Within transition-state theory on HSE06-D3(BJ)//r²SCAN+rVV10, the reaction NH2* + benzotriazole → C6H4N3* + NH3 on amorphous Si3N4 with 4.3 NH2 and 4.3 NH per nm² (1.16 nm² cell, gas at 10 Pa) (remark: not checked against measurements; its edge-sharing tetrahedra may be unusually reactive; one patch of a glass that a learned potential made; the slab has a lower form) is found to have a kB T² d ln k_des/dT for the gaseous product at 250 °C of 0.42 eV and a log10 of the first-order rate constant for desorption of the gaseous product in s⁻¹ at 250 °C of 10.8.
The reaction O-H* + MoCl5 → O-MoCl4* + HCl at a full inhibitor layer of 1,3-diisopropylimidazol-2-ylidene (bound by IiPr + H* → C9H17N2*; 0.7 per nm²) on amorphous SiO2 with 4.1 OH per nm² (1.45 nm² cell, gas at 10 Pa) was studied in transition-state theory on rev-vdW-DF2//r²SCAN+rVV10 (remark: not checked against measurements; one patch of a glass that a learned potential made; the slab has a lower form; with estimated vibrations), where its kB T² d ln k_des/dT for the gaseous product at 400 °C equals 0.44 eV and its log10 of the first-order rate constant for desorption of the gaseous product in s⁻¹ at 400 °C equals 11.0.
The reaction O-H* + SiMe2(nBu)(NMe2) → O-SiMe2(nBu)* + HNMe2 (SiMe2(nBu)(NMe2) = butyl(dimethylamino)dimethylsilane) on a-HfO2 (6.7 OH/nm²) (1.19 nm² surface unit cell, gas-phase pressure of 10 Pa) was studied in transition-state theory on ωB97M-V//r²SCAN+rVV10 (remark: not checked against measurements; one patch of a glass that a learned potential made), where its kB T² d ln k_des/dT for the gaseous product at 250 °C equals 0.74 eV and its log10 of the first-order rate constant for desorption of the gaseous product in s⁻¹ at 250 °C equals 9.4.
Within transition-state theory on rev-vdW-DF2//r²SCAN+rVV10, the reaction O-H* + HfCp2Me2 → O-Hf(C5H5)2Me* + CH4 (HfCp2Me2 = bis(cyclopentadienyl)dimethylhafnium) on OH-terminated a-WO3 (4.1 OH/nm²) as a model for tungsten native oxide (1.46 nm² surface unit cell, gas-phase pressure of 10 Pa) (remark: not checked against measurements; one patch of a glass that a learned potential made) is found to have a kB T² d ln k_des/dT for the gaseous product at 250 °C of 0.10 eV and a log10 of the first-order rate constant for desorption of the gaseous product in s⁻¹ at 250 °C of 11.7.
The reaction CH3O3S* + H2 → MeSO3H + H* at a full inhibitor layer of methanesulfonic acid (bound by MeSO3H + OH* → CH3SO3* + H2O; 3.6 per nm²) on amorphous Al2O3 with 7.2 OH per nm² (1.11 nm² cell, gas at 10 Pa) was studied in transition-state theory on rev-vdW-DF2//r²SCAN+rVV10 (remark: r2SCAN+rVV10 missed its lab check on layers' densities and losses; one patch of a glass that a learned potential made; the reference surface relaxed to a lower form; the slab has a lower form), where its kB T² d ln k_des/dT for the gaseous product at 250 °C equals 0.99 eV and its log10 of the first-order rate constant for desorption of the gaseous product in s⁻¹ at 250 °C equals 8.4.
The reaction [O]* + Mo(CO)6 → [O]Mo(CO)5* + CO at a full inhibitor layer of CF3COOH (bound by CF3COOH → C2OF3* + O* + ½ H2; 3.4 per nm²) on pristine W(110) (1.48 nm² surface unit cell, gas-phase pressure of 10 Pa) was studied in transition-state theory on optB88-vdW//r²SCAN+rVV10 (remark: not checked against measurements; with estimated vibrations), where its kB T² d ln k_des/dT for the gaseous product at 250 °C equals 0.63 eV and its log10 of the first-order rate constant for desorption of the gaseous product in s⁻¹ at 250 °C equals 11.9.
The reaction [C4H11O3P]* + Ru(tmm)(CO)3 → [C4H11O3P]Ru(tmm)(CO)2* + CO (Ru(tmm)(CO)3 = tricarbonyl(trimethylenemethane)ruthenium) at a full inhibitor layer of butylphosphonic acid (bound by BuPO3H2 + OH* → PC4H10O3* + H2O; 4.5 per nm²) on hydroxylated monoclinic ZrO2(-111) facet bearing 4.5 bridging OH groups per square nanometer (1.33 nm² surface unit cell, gas-phase pressure of 10 Pa) was studied in transition-state theory on rev-vdW-DF2//r²SCAN+rVV10 (remark: not checked against measurements; the reference layer relaxed to a lower form; the separated products may be too high; with estimated vibrations), where its kB T² d ln k_des/dT for the gaseous product at 250 °C equals 0.41 eV and its log10 of the first-order rate constant for desorption of the gaseous product in s⁻¹ at 250 °C equals 8.2.
Within transition-state theory on optB88-vdW//r²SCAN+rVV10, the reaction O-H* + SiMe2(NMe2)2 → O-SiMe2(NMe2)* + HNMe2 (SiMe2(NMe2)2 = bis(dimethylamino)dimethylsilane) on a-TiO2 (4.1 OH/nm²) (1.46 nm² surface unit cell, gas-phase pressure of 10 Pa) (remark: not checked against measurements; one patch of a glass that a learned potential made) is found to have a kB T² d ln k_des/dT for the gaseous product at 250 °C of 0.65 eV and a log10 of the first-order rate constant for desorption of the gaseous product in s⁻¹ at 250 °C of 9.6.
The reaction O-H* + Hf(NMe2)4 → O-Hf(NMe2)3* + HNMe2 (Hf(NMe2)4 = tetrakis(dimethylamido)hafnium) at a full inhibitor layer of trimethoxy(propyl)silane (bound by Si(nPr)(OMe)3 + H* → SiC5H13O2* + CH4O; 1.6 per nm²), less one molecule per cell, on amorphous Ta2O5 with 4.7 OH per nm² (1.27 nm² cell, gas at 10 Pa) was studied in transition-state theory on HSE06-D3(BJ)//r²SCAN+rVV10 (remark: not checked against measurements; one patch of a glass that a learned potential made; the slab has a lower form; with estimated vibrations), where its kB T² d ln k_des/dT for the gaseous product at 250 °C equals 0.61 eV and its log10 of the first-order rate constant for desorption of the gaseous product in s⁻¹ at 250 °C equals 12.4.
The reaction O-H* + MoO2Cl2 → O-MoO2Cl* + HCl on 4H-SiC(0001) with each outermost Si atom capped by a single OH (0.98 nm² surface unit cell, gas-phase pressure of 10 Pa) was studied in transition-state theory on r²SCAN+rVV10 (remark: not checked against measurements; on the hexagonally stacked one of this polytype's two terraces), where its kB T² d ln k_des/dT for the gaseous product at 250 °C equals 0.26 eV, its log₁₀ of the Arrhenius prefactor for desorption of the gaseous reaction product, in s⁻¹, at 250 °C equals 14.4 and its log10 of the first-order rate constant for desorption of the gaseous product in s⁻¹ at 250 °C equals 11.9.
The reaction Si-H* + SiH3Cl → Si-Cl* + SiH4 on H-passivated Si(110) with a single H bonded to every outermost Si atom (1.25 nm² surface unit cell, gas-phase pressure of 10 Pa) was studied in transition-state theory on rev-vdW-DF2//r²SCAN+rVV10 (remark: not checked against measurements), where its kB T² d ln k_des/dT for the gaseous product at 250 °C equals 0.01 eV and its log10 of the first-order rate constant for desorption of the gaseous product in s⁻¹ at 250 °C equals 12.6.
Within transition-state theory on optB88-vdW//r²SCAN+rVV10, the reaction N-H* + Hf(MeCp)2Me(OMe) → N-Hf(MeCp)2(OMe)* + CH4 (Hf(MeCp)2Me(OMe) = methoxo(methyl)bis(methylcyclopentadienyl)hafnium) on AlN(0001), with NH2 on three in four of the top Al atoms and NH3 on the rest (1.00 nm² cell, gas at 10 Pa) (remark: not checked against measurements; the polar slab has an unscreened field) is found to have a kB T² d ln k_des/dT for the gaseous product at 250 °C of 0.22 eV and a log10 of the first-order rate constant for desorption of the gaseous product in s⁻¹ at 250 °C of 11.2.
Within transition-state theory on ωB97M-V//r²SCAN+rVV10, the reaction Ru(tmm)(CO)3 → Ru(tmm)(CO)2* + CO (Ru(tmm)(CO)3 = tricarbonyl(trimethylenemethane)ruthenium) on amorphous Si2N2O (1.7 NH2/nm², 3.4 OH/nm², 3.4 NH/nm²) (1.18 nm² surface unit cell, gas-phase pressure of 10 Pa) (remark: not checked against measurements; its edge-sharing tetrahedra may be unusually reactive; one patch of a glass that a learned potential made; the slab has a lower form; with estimated vibrations) is found to have a kB T² d ln k_des/dT for the gaseous product at 250 °C of 0.17 eV and a log10 of the first-order rate constant for desorption of the gaseous product in s⁻¹ at 250 °C of 11.8.
Within transition-state theory on r²SCAN+rVV10, the reaction O-H* + Ru(EtCp)(dmpd) → O-Ru(EtCp)* + Hdmpd (Ru(EtCp)(dmpd) = (2,4-dimethylpentadienyl)(ethylcyclopentadienyl)ruthenium) on OH-covered Cu2O(100) (5.6 bridging OH per nm²), a model for native Cu oxide (1.43 nm² surface unit cell, gas-phase pressure of 10 Pa) (remark: not checked against measurements) is found to have a kB T² d ln k_des/dT for the gaseous product at 250 °C of 0.87 eV, a log₁₀ of the Arrhenius prefactor for desorption of the gaseous reaction product, in s⁻¹, at 250 °C of 19.7 and a log10 of the first-order rate constant for desorption of the gaseous product in s⁻¹ at 250 °C of 11.4.
The reaction C4H9S* + H2O → BuSH + OH* at a full inhibitor layer of butanethiol (bound by BuSH → C4H9S* + ½ H2; 5.9 per nm²) on pristine Mo(110) (1.54 nm² surface unit cell, gas-phase pressure of 10 Pa) was studied in transition-state theory on optB88-vdW//r²SCAN+rVV10 (remark: r2SCAN+rVV10 missed its lab check on layers' densities and losses), where its kB T² d ln k_des/dT for the gaseous product at 250 °C equals 1.28 eV and its log10 of the first-order rate constant for desorption of the gaseous product in s⁻¹ at 250 °C equals 7.1.
Within transition-state theory on rev-vdW-DF2//r²SCAN+rVV10, the reaction [C4H9S]* + MoCp2H2 → H* + [C4H9S]MoH(C5H5)2 (MoCp2H2 = bis(cyclopentadienyl)dihydridomolybdenum) at a full inhibitor layer of butanethiol (bound by BuSH → C4H9S* + ½ H2; 5.6 per nm²), less one molecule per cell, on bare TiN(100) (1.78 nm² cell, gas at 10 Pa) (remark: not checked against measurements; other bonds change too; the reference layer relaxed to a lower form; with estimated vibrations) is found to have a kB T² d ln k_des/dT for the gaseous product at 250 °C of 0.74 eV and a log10 of the first-order rate constant for desorption of the gaseous product in s⁻¹ at 250 °C of 12.4.